Relaxed structures from a DFT study of Ni on In's site at the P core of the Lomer edge dislocation in InP (F-43m)

They can include metastable forms and reference structures, such as a clean host or a free molecule. Learned potentials proposed many of the starting structures, and made any amorphous part.

The defect in the dipole's cell (In279NiP280, net moment 3 μB), relaxed in r2SCAN:
560
Lattice="20.6708 -20.9767 -2.0937 20.6722 20.9767 2.0832 0 0 16.707" pbc="T T T"
In 13.09 -12.51 -0.057
In 20.696 -18.763 -0.006
P 22.855 -17.261 -0.005
P 18.718 -17.212 -0.004
In 21.255 -12.777 -0.007
In 25.393 -12.803 -0.007
In 17.199 -12.648 -0.008
P 23.341 -11.264 -0.007
P 27.552 -11.347 -0.008
P 19.275 -11.205 -0.006
P 11.022 -11.099 -0.009
P 15.192 -11.141 -0.026
In 8.952 -6.917 -0.002
In 13.093 -6.917 -0.006
In 17.181 -6.839 -0.003
In 21.2 -6.741 -0.006
In 25.359 -6.731 -0.007
In 29.583 -6.646 -0.008
In 33.804 -6.646 -0.009
P 11.023 -5.535 -0.002
P 6.932 -5.436 -0.002
P 15.109 -5.433 -0.003
P 19.121 -5.235 -0.005
P 23.236 -5.225 -0.006
P 27.417 -5.168 -0.007
P 35.97 -5.168 -0.009
P 31.694 -5.053 -0.008
In 9.654 -1.225 -0.002
In 12.395 -1.229 -0.002
In 1.568 -0.769 0
In 5.724 -0.849 0.001
In 16.321 -0.848 -0.006
In 20.476 -0.769 -0.005
In 24.689 -0.732 -0.006
In 38.699 -0.731 -0.01
In 28.973 -0.634 -0.008
In 34.414 -0.633 -0.009
P 31.692 4.613 1.859
In 29.956 2.834 2.047
In 33.431 2.835 2.046
In 29.625 8.468 2.028
P 20.232 -20.211 2.083
In 23.123 -15.785 2.083
In 19 -15.744 2.083
P 21.11 -14.251 2.083
P 25.28 -14.311 2.082
P 17.119 -14.078 2.084
In 19.291 -9.757 2.082
In 23.362 -9.759 2.081
In 27.548 -9.795 2.081
In 11.022 -9.699 2.081
In 15.195 -9.727 2.065
P 8.925 -8.329 2.083
P 13.119 -8.329 2.079
P 17.251 -8.278 2.075
P 25.45 -8.253 2.081
P 21.31 -8.222 2.081
P 29.622 -8.202 2.081
In 11.022 -4.129 2.087
In 7.063 -4.019 2.086
In 14.979 -4.017 2.086
In 18.895 -3.771 2.084
In 23.017 -3.738 2.082
In 27.267 -3.653 2.082
In 36.121 -3.653 2.08
In 31.694 -3.5 2.08
P 9.071 -2.58 2.085
P 12.971 -2.577 2.09
P 5.254 -2.282 2.089
P 16.789 -2.282 2.082
P 20.879 -2.225 2.083
P 25.047 -2.204 2.082
P 38.34 -2.204 2.078
P 29.367 -2.103 2.082
P 34.02 -2.103 2.08
In 8.503 2.006 2.088
In 13.543 2.007 2.084
In 4.208 2.181 2.089
In 17.837 2.181 2.082
In 22.02 2.214 2.082
In 26.122 2.256 2.08
In 37.266 2.257 2.077
P 11.023 3.209 2.086
P 6.457 3.611 2.088
P 15.588 3.611 2.083
P 19.861 3.716 2.083
P 23.998 3.764 2.084
P 27.817 4.089 2.077
P 35.571 4.09 2.075
In 8.943 8.011 2.086
In 13.102 8.012 2.084
In 17.324 8.173 2.082
In 21.462 8.2 2.081
In 25.517 8.327 2.078
P 11.023 9.609 2.085
P 15.164 9.63 2.084
P 19.375 9.712 2.082
P 23.442 9.771 2.08
P 27.523 9.836 2.059
In 25.533 14.135 2.08
In 17.357 14.245 2.084
In 21.515 14.235 2.083
P 23.595 15.741 2.082
P 19.479 15.752 2.083
P 30.577 1.431 4.14
P 32.811 1.431 4.139
In 31.693 5.791 4.078
In 20.705 -18.764 4.171
P 22.861 -17.26 4.171
P 18.731 -17.21 4.172
In 21.263 -12.773 4.171
In 25.397 -12.802 4.171
In 17.209 -12.646 4.171
In 13.121 -12.462 4.164
P 23.348 -11.261 4.171
P 27.555 -11.345 4.17
P 19.284 -11.201 4.172
P 11.022 -11.098 4.172
P 15.223 -11.11 4.168
In 8.951 -6.925 4.174
In 13.093 -6.924 4.17
In 17.178 -6.851 4.166
In 21.2 -6.742 4.17
In 25.359 -6.732 4.17
In 29.584 -6.646 4.169
In 33.803 -6.646 4.168
P 11.021 -5.543 4.173
P 6.934 -5.44 4.173
P 15.11 -5.44 4.172
P 19.116 -5.242 4.168
P 23.236 -5.225 4.17
P 27.417 -5.168 4.17
P 35.97 -5.168 4.168
P 31.694 -5.052 4.169
In 9.646 -1.233 4.176
In 12.386 -1.222 4.176
In 1.569 -0.771 4.177
In 5.723 -0.85 4.178
In 16.32 -0.85 4.171
In 20.475 -0.77 4.172
In 24.688 -0.731 4.169
In 38.699 -0.731 4.166
In 28.98 -0.612 4.159
In 34.408 -0.612 4.157
P 7.934 0.614 4.176
P 14.109 0.615 4.173
P 3.753 0.735 4.178
P 18.29 0.735 4.17
P 22.483 0.766 4.171
P 26.7 0.834 4.17
P 36.688 0.835 4.166
In 11.023 4.805 4.174
In 6.653 5.104 4.176
In 15.392 5.104 4.172
In 19.593 5.192 4.171
In 23.716 5.233 4.171
In 27.699 5.515 4.169
In 35.688 5.516 4.167
P 8.92 6.445 4.175
P 13.125 6.445 4.173
P 17.436 6.665 4.172
P 21.606 6.725 4.171
P 25.597 6.898 4.17
P 29.602 7.129 4.155
P 33.785 7.129 4.153
In 11.023 11.173 4.173
In 15.168 11.182 4.172
In 19.355 11.217 4.171
In 23.425 11.218 4.168
In 27.521 11.25 4.151
P 17.266 12.723 4.172
P 25.465 12.698 4.16
P 13.095 12.775 4.173
P 21.406 12.755 4.17
In 19.699 17.239 4.172
In 23.82 17.205 4.171
P 21.837 18.751 4.171
P 29.37 -2.091 6.249
P 34.018 -2.09 6.248
P 31.694 4.496 6.225
In 29.595 8.515 6.249
In 25.538 14.126 6.25
P 20.234 -20.212 6.259
In 23.126 -15.785 6.26
In 19.005 -15.742 6.26
P 25.282 -14.311 6.259
P 21.113 -14.249 6.26
P 17.122 -14.078 6.26
In 19.297 -9.756 6.261
In 23.365 -9.757 6.26
In 27.55 -9.793 6.259
In 11.022 -9.696 6.262
In 15.212 -9.708 6.261
P 8.922 -8.329 6.265
P 13.121 -8.329 6.26
P 17.265 -8.265 6.262
P 25.454 -8.251 6.26
P 21.314 -8.219 6.26
P 29.622 -8.2 6.258
In 11.022 -4.134 6.262
In 7.064 -4.023 6.263
In 14.98 -4.023 6.261
In 18.892 -3.779 6.26
In 23.016 -3.738 6.258
In 27.27 -3.647 6.254
In 36.118 -3.647 6.253
In 31.694 -3.494 6.255
P 9.072 -2.584 6.266
P 12.972 -2.583 6.258
P 5.255 -2.285 6.266
P 16.788 -2.285 6.258
P 20.875 -2.23 6.259
P 25.046 -2.203 6.258
P 38.341 -2.203 6.254
In 8.504 2.007 6.264
In 13.541 2.007 6.26
In 4.213 2.18 6.266
In 17.832 2.18 6.258
In 22.011 2.212 6.259
In 26.105 2.256 6.259
In 37.283 2.257 6.255
In 29.921 2.778 6.253
In 33.467 2.779 6.252
P 11.022 3.209 6.262
P 6.459 3.611 6.264
P 15.585 3.611 6.26
P 19.854 3.716 6.259
P 23.985 3.766 6.26
P 27.807 4.079 6.257
P 35.581 4.08 6.255
In 8.945 8.012 6.263
In 13.101 8.012 6.261
In 17.319 8.174 6.26
In 21.453 8.203 6.259
In 25.508 8.33 6.258
P 11.023 9.61 6.263
P 15.161 9.632 6.261
P 19.368 9.715 6.26
P 23.433 9.774 6.258
P 27.493 9.866 6.254
In 17.358 14.245 6.261
In 21.516 14.234 6.259
P 23.6 15.734 6.256
P 19.48 15.751 6.26
In 20.705 -18.765 8.348
P 22.862 -17.26 8.348
P 18.732 -17.21 8.347
In 21.263 -12.774 8.349
In 25.397 -12.803 8.348
In 17.209 -12.646 8.35
P 23.348 -11.261 8.348
P 27.555 -11.345 8.347
P 19.284 -11.202 8.349
In 21.2 -6.742 8.349
In 25.362 -6.727 8.347
In 29.584 -6.642 8.346
In 33.803 -6.642 8.345
P 23.236 -5.224 8.348
P 27.42 -5.16 8.347
P 35.967 -5.16 8.345
P 31.694 -5.046 8.346
In 9.658 -1.223 8.348
In 12.398 -1.233 8.348
In 16.32 -0.85 8.346
In 20.474 -0.772 8.347
In 24.687 -0.732 8.347
In 38.701 -0.732 8.343
In 28.973 -0.632 8.346
In 34.414 -0.631 8.345
P 14.11 0.614 8.348
P 18.29 0.734 8.346
P 22.482 0.765 8.347
P 26.699 0.833 8.347
P 36.688 0.834 8.343
P 30.578 1.397 8.345
P 32.812 1.4 8.346
In 15.39 5.104 8.348
In 19.591 5.192 8.348
In 23.711 5.234 8.347
In 27.694 5.51 8.347
In 35.695 5.511 8.344
In 31.694 5.822 8.346
P 13.124 6.445 8.35
P 17.434 6.665 8.348
P 21.603 6.727 8.348
P 25.595 6.898 8.347
P 29.591 7.133 8.346
P 33.797 7.133 8.345
In 15.167 11.183 8.35
In 19.351 11.219 8.349
In 23.419 11.22 8.347
In 27.504 11.269 8.346
P 25.451 12.711 8.345
P 21.402 12.757 8.348
In 19.7 17.238 8.348
In 23.824 17.198 8.347
P 21.841 18.747 8.347
In 13.122 -12.462 8.358
P 11.022 -11.098 8.353
P 15.223 -11.11 8.354
In 8.951 -6.923 8.355
In 13.093 -6.924 8.35
In 17.178 -6.85 8.358
P 11.023 -5.542 8.352
P 6.933 -5.441 8.352
P 15.109 -5.439 8.352
P 19.116 -5.242 8.352
In 5.725 -0.85 8.353
In 1.571 -0.772 8.352
P 7.936 0.614 8.351
P 3.755 0.734 8.354
In 11.023 4.805 8.351
In 6.655 5.104 8.353
P 8.921 6.445 8.351
In 11.023 11.174 8.351
P 17.263 12.726 8.351
P 13.094 12.777 8.351
P 20.231 -20.209 10.437
In 23.123 -15.785 10.436
In 19.001 -15.744 10.437
P 21.11 -14.251 10.437
P 25.28 -14.312 10.436
P 17.121 -14.078 10.437
In 19.292 -9.757 10.439
In 23.362 -9.759 10.436
In 27.548 -9.794 10.435
In 11.022 -9.698 10.443
P 8.925 -8.329 10.445
P 13.119 -8.329 10.441
P 17.251 -8.277 10.448
P 25.451 -8.252 10.434
P 21.31 -8.221 10.437
P 29.622 -8.201 10.434
In 11.022 -4.129 10.438
In 7.063 -4.019 10.438
In 14.979 -4.017 10.439
In 18.895 -3.771 10.437
In 23.017 -3.737 10.436
In 27.27 -3.647 10.438
In 36.117 -3.647 10.436
In 31.694 -3.494 10.436
P 9.071 -2.58 10.432
P 12.971 -2.577 10.442
P 5.254 -2.282 10.442
P 16.789 -2.281 10.435
P 20.879 -2.225 10.437
P 25.047 -2.203 10.436
P 38.34 -2.202 10.433
P 29.37 -2.09 10.443
P 34.017 -2.09 10.441
In 8.505 2.006 10.44
In 13.541 2.006 10.436
In 4.213 2.179 10.442
In 17.832 2.18 10.435
In 22.011 2.212 10.435
In 26.105 2.256 10.435
In 37.283 2.256 10.431
In 29.923 2.777 10.439
In 33.468 2.781 10.438
P 11.023 3.208 10.439
P 6.46 3.61 10.441
P 15.585 3.611 10.436
P 19.855 3.716 10.436
P 23.985 3.766 10.435
P 27.809 4.078 10.435
P 35.582 4.081 10.433
In 8.945 8.012 10.44
In 13.101 8.012 10.438
In 17.319 8.174 10.437
In 21.454 8.202 10.437
In 25.507 8.33 10.436
In 29.595 8.515 10.443
P 11.023 9.61 10.439
P 15.161 9.631 10.438
P 19.368 9.715 10.437
P 23.433 9.774 10.436
P 27.493 9.866 10.439
In 25.537 14.125 10.441
In 17.354 14.249 10.438
In 21.515 14.234 10.438
P 23.599 15.735 10.439
P 19.479 15.753 10.438
In 15.196 -9.726 10.457
P 31.694 4.496 10.467
In 20.696 -18.762 12.526
P 22.855 -17.26 12.525
P 18.718 -17.212 12.524
In 21.255 -12.776 12.526
In 25.393 -12.804 12.525
In 17.2 -12.649 12.529
P 23.342 -11.263 12.525
P 27.552 -11.346 12.523
P 19.275 -11.205 12.527
P 11.022 -11.099 12.533
P 15.194 -11.14 12.548
In 8.951 -6.917 12.531
In 13.092 -6.916 12.526
In 17.182 -6.84 12.528
In 21.2 -6.741 12.525
In 25.359 -6.731 12.523
In 29.584 -6.645 12.522
In 33.803 -6.645 12.521
P 11.021 -5.535 12.527
P 6.933 -5.435 12.527
P 15.11 -5.434 12.527
P 19.121 -5.235 12.525
P 23.237 -5.225 12.524
P 27.417 -5.168 12.522
P 35.97 -5.168 12.52
P 31.694 -5.052 12.521
In 9.643 -1.235 12.526
In 12.383 -1.219 12.527
In 1.568 -0.769 12.53
In 5.723 -0.848 12.531
In 16.32 -0.848 12.524
In 20.475 -0.768 12.525
In 24.688 -0.731 12.525
In 38.699 -0.731 12.522
In 28.979 -0.612 12.534
In 34.407 -0.611 12.532
P 7.934 0.615 12.529
P 14.109 0.616 12.525
P 3.752 0.736 12.531
P 18.291 0.736 12.524
P 22.484 0.767 12.524
P 26.7 0.835 12.524
P 36.688 0.835 12.521
In 11.023 4.804 12.527
In 6.654 5.103 12.529
In 15.392 5.103 12.525
In 19.593 5.191 12.524
In 23.716 5.232 12.524
In 27.7 5.515 12.523
In 35.69 5.516 12.522
P 8.921 6.444 12.528
P 13.125 6.444 12.527
P 17.436 6.664 12.525
P 21.606 6.725 12.524
P 25.597 6.897 12.524
P 29.603 7.128 12.537
P 33.787 7.129 12.536
In 11.023 11.173 12.527
In 15.168 11.183 12.526
In 19.354 11.218 12.526
In 23.424 11.219 12.526
In 27.521 11.25 12.542
P 17.265 12.724 12.525
P 25.465 12.698 12.532
P 13.094 12.776 12.526
P 21.406 12.755 12.526
In 19.699 17.24 12.526
In 23.82 17.206 12.524
P 21.837 18.752 12.525
In 13.092 -12.508 12.578
P 30.579 1.43 12.553
P 32.812 1.433 12.552
In 31.695 5.792 12.614
P 20.23 -20.211 14.614
In 23.107 -15.784 14.614
In 18.965 -15.744 14.614
P 21.085 -14.255 14.613
P 25.269 -14.314 14.613
P 17.071 -14.082 14.614
In 19.293 -9.756 14.614
In 23.362 -9.759 14.612
In 27.548 -9.795 14.611
In 11.022 -9.689 14.616
In 15.209 -9.705 14.615
P 8.922 -8.322 14.618
P 13.122 -8.322 14.613
P 17.262 -8.264 14.616
P 25.451 -8.253 14.612
P 21.311 -8.221 14.613
P 29.622 -8.202 14.611
In 11.023 -4.128 14.616
In 7.062 -4.018 14.616
In 14.978 -4.015 14.615
In 18.895 -3.77 14.614
In 23.017 -3.738 14.613
In 27.267 -3.653 14.61
In 36.12 -3.653 14.608
In 31.694 -3.5 14.61
P 9.071 -2.58 14.619
P 12.97 -2.574 14.612
P 5.254 -2.281 14.619
P 16.789 -2.281 14.612
P 20.879 -2.225 14.613
P 25.047 -2.204 14.612
P 38.34 -2.204 14.609
P 29.367 -2.103 14.61
P 34.02 -2.103 14.609
In 8.504 2.006 14.618
In 13.543 2.007 14.614
In 4.208 2.181 14.62
In 17.837 2.181 14.613
In 22.02 2.214 14.614
In 26.122 2.257 14.614
In 37.267 2.257 14.61
In 29.958 2.835 14.645
In 33.432 2.837 14.644
P 11.023 3.209 14.616
P 6.457 3.61 14.618
P 15.589 3.611 14.614
P 19.861 3.716 14.613
P 23.998 3.764 14.612
P 27.817 4.089 14.615
P 35.573 4.09 14.613
In 8.943 8.011 14.617
In 13.102 8.012 14.615
In 17.324 8.173 14.614
In 21.461 8.2 14.614
In 25.517 8.327 14.615
P 11.023 9.609 14.616
P 15.164 9.63 14.614
P 19.375 9.713 14.614
P 23.442 9.771 14.614
P 27.524 9.835 14.634
In 25.533 14.136 14.611
In 17.357 14.245 14.614
In 21.516 14.235 14.614
P 23.595 15.741 14.613
P 19.479 15.752 14.614
In 29.626 8.467 14.664
P 31.695 4.614 14.833
P 7.935 0.615 16.706
P 14.11 0.615 16.703
P 3.753 0.735 16.708
P 18.292 0.735 16.701
P 22.485 0.766 16.701
P 26.703 0.83 16.701
P 36.685 0.831 16.697
P 30.579 1.386 16.699
P 32.809 1.387 16.698
In 11.023 4.805 16.704
In 6.648 5.104 16.706
In 15.398 5.104 16.702
In 19.61 5.192 16.701
In 23.752 5.232 16.701
In 27.773 5.533 16.699
In 35.617 5.534 16.697
Ni 31.696 5.803 16.7
P 8.917 6.444 16.705
P 13.128 6.444 16.703
P 17.447 6.663 16.702
P 21.632 6.721 16.701
P 25.646 6.894 16.7
P 29.828 6.979 16.701
P 33.562 6.98 16.696
In 11.023 11.173 16.704
In 15.168 11.182 16.703
In 19.354 11.217 16.702
In 23.423 11.22 16.7
In 27.507 11.271 16.7
P 17.265 12.723 16.702
P 25.453 12.712 16.699
P 13.095 12.775 16.703
P 21.404 12.755 16.701
In 19.699 17.239 16.702
In 23.82 17.206 16.701
P 21.837 18.752 16.702
